Crystal & Case & Method & Remark & Coverage-induced shift of the transition-state energy from its clean-surface value, both relative to the gas phase [eV] \\
\hline
splitting of surface-bound CoH(PF₃)₄ into surface-bound Co(PF₃)₄ and H on the Co/Si-terminated (100) face of CoSi already carrying 20.5 adsorbed cobalt atoms per square nanometer & 1.56 nm² cell & optB88-vdW//rev-vdW-DF2 & the same calculation in rev-vdW-DF2 missed its lab check on clean surfaces' barriers; it binds differently on the clean surface; the clean surface's value is doubtful & -0.09 \\
the reaction TiCpCl3* → TiCpCl2* + Cl* on Al-terminated Al3Ti(110) precovered with 2.9 CH3CH(CH2)CH3 per nm² & 1.4 nm² cell & rev-vdW-DF2 & this method missed its lab check on clean surfaces' barriers; the layer rearranges into a higher form than its reference, and a lower one may exist; the search may have missed a lower arrangement of the layer; it binds differently on the clean surface & 0.21 \\